Calculated properties

## AuZn (P2_1/m)
PET-MAD-S 1.6 (machine-learned potential) results
shear modulus (Hill average): 21.16 GPa
Young's modulus (Hill average): 59.54 GPa
Poisson's ratio (Hill average): 0.407
longitudinal speed of sound in a polycrystal: 3.122 km/s
transverse speed of sound in a polycrystal: 1.237 km/s
elastic Debye temperature: 166.5 K

## SrNi2GaAl (I-4m2)
DFT-PBEsol results
remark: without LO-TO splitting
top optical phonon: 274 cm⁻¹

## NbRuSi (P-62m), on the lattice of HfRuSi
hybrid DFT (HSE06) results
theoretical band gap: 0.00 eV
observed: unstrained NbRuSi (TiFeSi type, oI36, Ima2): band gap 0 eV (a metal, no gap)

## chalcopyrite CuGaTe2 (I-42d), +1% uniaxial deformation along [110]
GW (G0W0@PBE) results
theoretical smallest direct gap: 0.928 eV
observed: unstrained CuGaTe2 (chalcopyrite, I-42d): band gap 1.24 eV (direct)

## L10 FeNi (P4/mmm)
DFT-PBEsol results
lattice constant a: 2.466 Å
lattice constant c: 3.533 Å
density: 8.852 g/cm³
mean distance to the nearest neighbour: 2.466 Å
shortest distance from Fe to its first shell of neighbours: 2.466 Å
longest distance from Fe to its first shell of neighbours: 2.482 Å
observed: a = 2.533, c = 3.582 Å (tetrataenite, tetraauricupride type, primitive tetragonal cell, Z=1); FeNi (tetrataenite, P4/mmm): density 8.28 g/cm³

## double perovskite Ba2MnReO6
PBE+U results
lattice constant a: 8.259 Å
observed: a = 8.187 Å (rock-salt-ordered double perovskite)

## ordered RhCoHgAl0.75Ga0.25 (P-43m), at 1.5 GPa
DFT-PBEsol results
spin polarisation near the Fermi level: -16.94 %
largest spin moment on one atom: 0.223 μB

## Ni5SnAs2 (Immm)
hybrid DFT (HSE06) results
energy of formation: -0.29 eV per atom